Computed values

Within rev-vdW-DF2, the band of the scissor of CH2 bonded to C and N (mixed with the antisymmetric deformation of CH3 bonded to C; 2 modes per cell) at the reacting site after the step Si-H* + Hf(NEtMe)4 → Si-Hf(NEtMe)3* + HNEtMe on Si0.5Ge0.5(100)-(2×1) at 1 ML H coverage (one H on each dimer atom) (1.2 nm² cell) (remark: one random arrangement of the alloy; the product may have lower forms) is found to have an intensity-weighted average harmonic wavenumber of 1415 cm^-1.
Within r²SCAN, a substitutional gold impurity at the titanium site in antiferrodistortive strontium titanium trioxide (net spin 0 μB at charge +1 and 1 μB at charge 0) (remark: one charge is never the lowest (negative U); the carrier changes its orbital on the way; depends on the cell's size; may include a distortion of the host itself; such barriers missed their lab check, and real ones can be far lower) is found to have an electron capture barrier from Marcus theory (initial charge state +1) of 0.01 eV, a classical barrier to hole trapping by the defect in charge state 0, from configuration-coordinate curves of 0.02 eV and a Marcus barrier for hole capture in charge state 0 of 0.02 eV.
[Ti(C6H5O3)(OH)(H2O)3]2+ (solvent: water) (octahedral, singlet, ligand bound by 1 carbonyl O and 1 phenolic O; ligand, in any protonation state: maltolate) was studied in B3LYP-D4/C-PCM with 12 explicit outer waters, where its average Ti–O_phenol distance equals 1.900 Å, its mean bond length from Ti to the ligand's carbonyl O equals 2.100 Å, its mean Ti–O(hydroxido) bond length equals 1.801 Å, its mean bond length ⟨Ti–Ow⟩ equals 2.027 Å, its H-bond count with outer waters (solute as donor) equals 7 and its number of H-bonds accepted by the solute from the outer waters equals 1.
An O atom (bonded to 3 Ga; 2.78 Å from the defect) at an O vacancy holding one H (charge -1; as H on metal; the missing O was bonded to 1 In and 2 Ga; nearest metals Ga at 1.7 Å, In at 1.9 Å, Ga at 2.1 Å, Ga at 3.1 Å and Ga at 3.6 Å) in amorphous In-Ga-O with In:Ga = 1:5 was studied in r²SCAN (remark: not checked against measurements; a learned potential made the glass; metals trap two of the electrons, and in HSE06 such forms are almost never as stable as charge +1; without the cell's charged background, about 0.2 eV higher per unit of positive charge; with the core hole its sign may differ), where its O 1s binding energy shift without final-state effects, relative to the O average in the defect-free film equals 0.16 eV and its O 1s binding energy shift in the initial-state approximation, relative to the same atom without the defect equals -0.14 eV.
Within r2SCAN+rVV10, the band of the rock of CH3 bonded to N (mixed with the antisymmetric N-C stretch of CH3 bonded to N; the 2nd highest in wavenumber of 4 such; 13 modes per cell) at the reacting site after the step Ta(NMe2)5 → Ta(NMe2)4* + NMe2* on bare ruthenium (0001) substrate (1.0 nm² cell) (remark: not checked against measurements; the product may have lower forms) is found to have an infrared intensity I⊥ (per cell, field perpendicular to the surface plane) of 1.8 km/mol.
Within DD-PBE0 on HSE06 geometries, a substitutional lithium impurity at the aluminum site neighboring a substitutional magnesium impurity at the aluminum site in AlN (aluminium nitride) (charge -1, spin 1, about Cs symmetry, nucleus: Al with 4 N at 1.84 to 1.90 Å, 3.87 Å from the atom with the most spin, mean of 2 alike) (remark: the isotropic part lacks core polarization) is found to have an a_iso(²⁷Al) of -13.2 MHz and a b(²⁷Al) = (A∥ − A_iso)/2 of 0.58 MHz.
Within B3LYP-D4/C-PCM with no outer waters, WO2(H2PO4)2(OH)(H2O)⁻ (aq) (distorted octahedral, singlet, ligand bound by 2 phosphoryl O, protonated at phosphoryl O ×4; ligand, in any protonation state: phosphate) is found to have an O-H bond distance (most positive H) of 0.973 Å, a zero-point energy of 319.9 kJ/mol and a coordination number of the W center of 6.
The recoil ejection of O from the surface of bare monoclinic HfO2(-111) slab (kick along the outward normal to the O atom, which has 4 O-Hf bonds to the surface and lies 1.94 Å below the highest atom, 1.31 nm² cell at 0 K) was studied in r2SCAN+rVV10 on r2SCAN geometries (remark: not checked against measurements), where its single-point removal energy of neutral O with no geometry optimization equals 9.70 eV.
Within RPBE ΔSCF on r2SCAN+rVV10 geometries, an N atom (in C4H10N; bonded to 2 C, and to Ti of the surface) of the adsorbed product of the step Ta(NtBu)(NEt2)3 → Ta(NtBu)(NEt2)2* + NEt2* on bare (100) face of TiN (coverage 0.86 per nm²) (remark: not checked against measurements; the product may have lower forms; the hole is probably overscreened in this small cell) is found to have a core-level N 1s binding-energy shift (relative to N bonded to 2 C and Ta in gaseous Ta(NtBu)(NEt2)3, after adding the adsorbate-free surface's work function) of -2.30 eV.
the aqueous reaction of the OH⁻ anion with Zn(OH)(H2O)2-OSn(OH)3 (a model cluster for oxides of In, Ga, Zn or Sn, including IGZO and ITO) that breaks the Zn-O bond (3 further explicit waters, etchant at 1 mol/L, hydrolysis) was studied in ωB97M-V/C-PCM//B3LYP-D4 (remark: this method missed its lab check; includes the metal's uptake of water; the metal may hold too few waters; forms with a further bridge, which can be much lower, were left out), where its Gibbs energy of the transition state relative to the separated reactants (Zn-O forms and Zn-O breaks, 25 °C) equals -96.0 kJ/mol and its free energy of the product complex with respect to the isolated reactants at 25 °C equals -117.4 kJ/mol.
Cleavage through a sheet of Sb on Si sites in the (001) plane of MoSi2 (I4/mmm) (C11b structure, 2.44 Sb per nm² or 1 per 4 primitive cells of the plane, neutral cell, cut between atomic planes 1.33 Å apart, with Si outermost on both sides, with Sb on the relaxed surface after cleaving) was studied in r²SCAN, where its q_Bader(Sb) equals 0.01 e, its nearest Sb–Mo separation equals 2.905 Å and its signed perpendicular distance Δz of Sb above the outermost atom of the host equals 0.57 Å.
One impact of a neutral 75 eV Ar atom on adsorbate-free Cu(111) (incident along the normal, aimed at a point 0.1 Å from the middle of the widest gap between the top atoms, on a line that passes 1.36 Å from Cu at the top and 1.47 Å from Cu at the top, slab at 0 K) was studied in r2SCAN molecular dynamics (remark: one trajectory, not a mean), where its kinetic energy of the retained atoms at the end of the 405 fs run equals 10.80 eV, its potential energy change at the end of the simulation (405 fs) equals 17.46 eV and its dissipated energy E_diss from damping that mimics the surrounding solid (end of run, 405 fs) equals 42.46 eV.